{"compound": "a-In-Ga-O (cation ratio In:Ga = 1:1)", "system": "O atom (neighbours Ga at 1.84 Å (which has 4 O), Ga at 1.88 Å (5 O), In at 2.24 Å (5 O); 3.86 Å from the defect) at an O vacancy (charge +2; the missing O was bonded to 2 In and 1 Ga; nearest metals In at 2.1 Å, In at 2.7 Å, Ga at 3.0 Å, Ga at 3.1 Å and Ga at 3.2 Å), broadening width 1 eV, energies corrected to reproduce the experimental peak in ZnO", "method": "LAK with a full core hole on r²SCAN geometries", "remark": "such values missed their lab check; a learned potential made the glass; includes a lasting rearrangement of the glass", "onset of the O K-edge absorption (where the cross-section reaches 0.25 Mb) [eV]": 532.19, "centroid of the O K-edge absorption (over 528 to 548 eV) [eV]": 538.77, "peak energy of the O K-edge absorption (1st of 2 peaks) [eV]": 534.8, "peak energy of the O K-edge absorption (2nd of 2 peaks) [eV]": 539.6}
{"compound": "amorphous Al2O3 with 7.2×10¹⁴ OH/cm²", "system": "reaction [C4H12NSi]* + Ru(tmm)(CO)3 → [C4H12NSi]Ru(tmm)(CO)2* + CO (Ru(tmm)(CO)3 = tricarbonyl(trimethylenemethane)ruthenium) at a full inhibitor layer of bis(dimethylamino)dimethylsilane (bound by SiMe2(NMe2)2 + H* → SiC4H12N* + C2H7N; 1.8 per nm²), 1.11 nm² supercell, gas pressure 10 Pa", "method": "transition-state theory on r²SCAN+rVV10", "remark": "not checked against measurements; an unconfirmed saddle; one patch of a glass that a learned potential made; the slab has a lower form; with estimated vibrations", "log10 of the net rate per site in s⁻¹, ignoring competing reactions (150 °C)": -20.1, "log10 of the net rate per site in s⁻¹, ignoring competing reactions (250 °C)": -16.6, "log10 of the net rate per site in s⁻¹, ignoring competing reactions (350 °C)": -14.2}
{"compound": "scandium trialuminide", "space_group": "Pm-3m", "system": "vacancy-mediated Ru diffusion, substitutional on the Al site, paired with V_Al", "method": "PBEsol on r²SCAN geometries", "remark": "the same calculation in r2SCAN missed its lab check", "activation energy of diffusion at a fixed vacancy concentration [eV]": 2.03}
{"compound": "H-free a-SiO_xC_y with 9 at.% C (cell composition Si42C10O64)", "system": "one Xe atom, static structure, most stable location in one simulation box, center-to-nearest-atom distance in undisturbed glass: 3.45 Å, shortest contact: Xe···O 3.46 Å", "method": "r²SCAN+rVV10", "remark": "the glass is a bond-switching model", "harmonic wavenumber of the guest with the glass held still (highest mode) [cm-1]": 50, "harmonic wavenumber of the guest with the glass held still (2nd highest mode) [cm-1]": 40, "harmonic wavenumber of the guest with the glass held still (3rd highest mode) [cm-1]": 20}
{"compound": "α-cristobalite SiO2(101) with 4.9 single silanols per nm²", "system": "Hf atom (in C8H19HfN2; bonded to 2 N and C, and to 2 O of the surface) of the adsorbed product of the step O-Hf(NEt2)3* → O-Hf(NEt2)(NEtCHMe)* + HNEt2 (earlier: Hf(NEt2)4 binds at O-H and loses NEt2 as HNEt2), coverage 0.61 per nm²", "method": "r²SCAN on r²SCAN+rVV10 geometries", "remark": "the product may have lower forms", "Bader charge of Hf (ground state) [e]": 2.32, "Bader charge of Hf (with the core hole, counting its charge) [e]": 2.35, "adsorbate's gain of Bader electrons with the core hole (which overstates the charge transfer)": 0.25}
{"compound": "bulk GaN (P63mc) in which tellurium occupies 6.25% of the nitrogen positions (impurity density 2.7×10²¹ cm⁻³)", "system": "periodic charge-neutral doping, pristine r2SCAN lattice constants, SOC not included", "method": "LAK on r²SCAN geometries", "remark": "not checked against measurements; its carriers are neither clearly free nor bound; the valence band edge is ill-defined", "shift on doping of the lowest level into which the valence band edge splits [eV]": -0.291, "spectral weight of the lowest level into which the valence band edge splits [%]": 65, "shift on doping of the second-lowest level into which the valence band edge splits [eV]": 1.165, "spectral weight of the second-lowest level into which the valence band edge splits [%]": 25}
{"compound": "fcc Rh(100) with one adsorbed Ta atom per cell", "system": "116 Å² surface cell", "method": "PBEsol + Boltzmann transport", "remark": "the same calculation in r2SCAN missed its lab check", "diffuseness 1 - p of electron scattering (share of drift momentum lost, 0 if specular)": 0.528, "added resistivity times thickness per surface of a thick film [μΩ cm nm]": 3.54, "diffuse-scattering cross-section per defect [Å²]": 17.1, "rise in resistivity times thickness over the clean surface's, scaled to one defect per nm² [μΩ cm nm]": 1.15}
{"compound": "perovskite LaPdO3", "system": "r2SCAN cell and atomic positions, with b > a > c", "method": "PBEsol", "mean Fermi velocity [×10⁵ m/s]": 3.54}
{"compound": "polar orthorhombic Pca2₁ Hf0.5Zr0.5O2 with Y on an Hf site paired with a vacant O site at the 180° domain wall on (010)", "system": "one defect pair of net charge +1 per 53 Å² of wall, located at (0, 0, 0) and (0.25, -0.25, 0.25) of the non-polar parent cell, 3-coordinate oxygen site, cation species alternating plane by plane along c, tetragonal pattern conserved, polar layers in registry, oxygen remaining in its tetrahedral cation cage during wall motion", "method": "r²SCAN on r²SCAN+rVV10 geometries", "remark": "not checked against measurements; the wall slides freely from some places; a well on the path isn't counted; uncorrected for its images' field, which can attract the wall", "highest overall climb for the wall to pass the defect (easier direction) [eV]": 0.577, "highest overall climb for the wall to pass the defect (harder direction) [eV]": 0.640}
{"compound": "magnesia", "space_group": "Fm-3m", "system": "O PKA, E_recoil = 27.1 eV, single run, T = 0 K, N = 184 atoms, CN = 6 (Mg), PKA direction [-0.73 -0.14 -1], 37° off the PKA→Mg bond vector, impact parameter b = 0.6 Å to O 2.9 Å ahead", "method": "r2SCAN", "remark": "not checked against measurements", "potential energy over the perfect crystal's (at the trajectory's highest frame) [eV]": 21.04}
{"compound": "F on O's site in amorphous In-Ga oxide (In:Ga = 1:5)", "system": "mean over 8 sites with 3 Ga around the replaced O", "method": "HSE06", "remark": "a learned potential made the glass; not checked against measurements; some of its traps are shallow in r2SCAN, and may ionise in a larger cell", "transition level below conduction band (+1/-1) [eV]": -0.38}
{"compound": "HfZrO4", "space_group": "P21", "system": "In on Hf's site, an ordered alloy", "method": "r2SCAN", "Bader charge of the In atom (defect charge +1) [e]": 2.00, "Bader charge of the In atom (defect charge -1) [e]": 2.03}